DFT results

## Au2 Nb3 [I4/mmm], Ru_Au defect, 1 of 10 replaced
r²SCAN results
substitutional energy: 0.5 eV

## LaIrRhSb2 [P4/nmm], neutral Sb vacancy (5-fold site), 30-atom cell
HISS results
N(E) within ~0.4 eV of EF: 0.475 states/eV per atom

## tetragonal Ba2YTaO6, Ca_Y defect, 1 of 4 replaced
r²SCAN results
substitutional energy: 4.2 eV

## La1 Sc2 Zn1 [P4/mmm], V_La^{0} defect, 32-atom host supercell, chemical potentials taken from the elemental phases
r²SCAN results
formation enthalpy: 1.6 eV

## Al1 N1 Ti2 [P6_3/mmc], Li_Al defect, 1 of 8 replaced
SevenNet-l3i5 (machine-learned potential) results
substitutional energy: 1.7 eV

## C4 Hf2 Nb1 W1 [C2/m], (010) surface, film 7.9 angstroms in thickness
r²SCAN results
N(E) within ~0.2 eV of EF: 0.362 states/eV per atom

## Ag1 Al2 Ti1 [P4mm], V_Al^{0} defect (next to 4 Ag and 8 Al), 32-atom supercell
HSE06 results
N(E) within ~0.4 eV of EF: 0.435 states/eV per atom

## Al1 Ca2 Pt3 Si4 [C222], Ir_Pt defect (4-fold site), 1 of 9 replaced
optB88-vdW results
remark: doubtful: it includes the strain energy of another functional's geometry
substitutional energy: 0.5 eV

## Ga4 Hf1 V2 [I4/mmm], (101) surface, film 4.0 angstroms in thickness
HSEsol results
N(E) within ~0.2 eV of EF: 0.753 states/eV per atom

## Ni2 O4 Si1 [Fd-3m], Pd_Ni defect, 1 of 8 replaced
r²SCAN results
length of lattice vector a: 8.106 Å
average distance from the impurity site to the 6 nearest atoms: 2.179 Å
change in average atomic volume: 2.421 %

## Ca2 Pt3 Rh1 Si4 [P-4m2], V_Pt^{0} defect (4-fold site), 40-atom supercell
r²SCAN results
mean outward displacement of first-shell atoms from the defect site: -0.117 Å
maximum atomic displacement in the host lattice: 0.145 Å

## Mo1 Se2 Te2 V1 [P3m1], Ta_V defect, 1 of 4 replaced
r2SCAN+rVV10 results
N(E) within ~0.4 eV of EF: 0.187 states/eV per atom
spin polarization P close to the Fermi level: -7.13 %
total spin moment ms of the cell: 3.865 μB
largest local spin magnetic moment μ_spin: 1.281 μB